Task: estimate the DFT (PBEsol) result for the (111) Si surface (hydrogen-terminated film, 9.4 Å thick).
Answer: ionization energy 4.8 eV

Q: What does DFT (PBE) give for SrAuAs (Cmcm) ((10$\bar{1}$0) biaxial strain ε$_{∥}$ = +3%, ordered-cell indexing)?
A: The unit-cell edge length a is 4.660 Å, the lattice parameter b is 7.706 Å and the lattice constant c is 8.864 Å.

Task: estimate the DFT (PBEsol) result for an Al substitutional on Sn (Al$_{Sn}$) in Au$_{2}$ZnSnTe$_{4}$ (I$\bar{4}$2m) (1 out of 4).
Answer: ΔE$_{sub}$ -0.7 eV

Q: What does PET-OMat-S (machine-learned potential) give for a Ga substitutional on Ge (Ga$_{Ge}$) (4-fold site) in cubic spinel Ge$_{3}$N$_{4}$ (1 out of 12)?
A: The ΔE$_{sub}$ is 0.3 eV.